First-principles data

[DFT-HSE06] a-Si0.4N0.4O0.2, As replacing Si (As_Si), averaged over sites (remark: this method failed its lab check in oxides; a learned potential made the glass): Anderson effective correlation energy U for the 0 charge state = -0.23 eV
[DFT-HSE06] a-Al0.25Hf0.125O0.625, interstitial O (O_i) (remark: this method missed its lab check; a learned potential made the glass): trap level σ over sites (vertical transition -1 → -2, energies from E_v) = 0.37 eV
[DFT-r2SCAN] a-Si0.55Y0.35Ta0.1OxNy (N/(N+O) = 0.1) (remark: a learned potential made the glass): energy of formation = -3.027 eV/atom
[DFT-r2SCAN] Ta47Ti53 metallic glass (remark: a learned potential made the glass): ρ = 10.288 g/cm^3, mean coordination = 12.494, avg. bond length = 2.940 angstrom, formation energy E_f = 0.150 eV/atom
[r2SCAN+rVV10] a-ZrO2-SrO (40 mol% SrO, balance ZrO2) (remark: a learned potential made the glass): harmonic heat capacity at 100 K = 0.201 J/(g K), harmonic heat capacity at 150 K = 0.295 J/(g K), harmonic heat capacity at 200 K = 0.365 J/(g K), harmonic heat capacity at 250 K = 0.413 J/(g K), harmonic heat capacity at 300 K = 0.448 J/(g K), harmonic heat capacity at 400 K = 0.490 J/(g K)
[r2SCAN+rVV10] amorphous Ge25Sb9Se61Te5 (remark: a learned potential made the glass; its conductivities tend to be high): minimum thermal conductivity at 300 K (Cahill-Pohl model) = 0.26 W/(m K), high-temperature k_min from the Cahill model = 0.26 W/(m K), speed of sound (longitudinal) = 2.21 km s⁻¹, shear wave speed = 1.21 km s⁻¹
[r2SCAN+rVV10] a-(La2O3)0.13(B2O3)0.24(SiO2)0.1(MgO)0.53 (remark: a learned potential made the glass): dielectric constant (electronic part) = 2.97, static dielectric constant ε_0 = 10.7
[DFT-r2SCAN] B11Co63Ta12Ti14 metallic glass (remark: a learned potential made the glass; this method failed its lab check): vibrational thermal conductivity at 300 K = 0.64 W/(m K)
[r2SCAN+rVV10] a-In2O3-SiO2-MgO-ZnO (26.6 mol% In2O3, 17.7 mol% MgO and 17.7 mol% ZnO, balance SiO2) (remark: a learned potential made the glass): harmonic heat capacity at 100 K = 0.202 J/(g K), harmonic heat capacity at 150 K = 0.300 J/(g K), harmonic heat capacity at 200 K = 0.376 J/(g K), harmonic heat capacity at 250 K = 0.435 J/(g K), harmonic heat capacity at 300 K = 0.480 J/(g K), harmonic heat capacity at 400 K = 0.542 J/(g K)
[r2SCAN+rVV10] a-Al2O3-SrO-HfO2 (29 mol% Al2O3 and 28.4 mol% HfO2, balance SrO) (remark: a learned potential made the glass): harmonic heat capacity at 100 K = 0.185 J/(g K), harmonic heat capacity at 150 K = 0.271 J/(g K), harmonic heat capacity at 200 K = 0.339 J/(g K), harmonic heat capacity at 250 K = 0.392 J/(g K), harmonic heat capacity at 300 K = 0.431 J/(g K), harmonic heat capacity at 400 K = 0.485 J/(g K)
[r2SCAN+rVV10] a-In0.84Sn0.16O1.58 (remark: a learned potential made the glass): mean Born effective charge of indium = 3.29 e, mean Born effective charge of oxygen = -2.16 e, mean Born effective charge of tin = 4.02 e
[r2SCAN+rVV10] a-Ge0.3333O0.6667 (remark: a learned potential made the glass): mean Born effective charge of germanium = 3.28 e, mean Born effective charge of oxygen = -1.64 e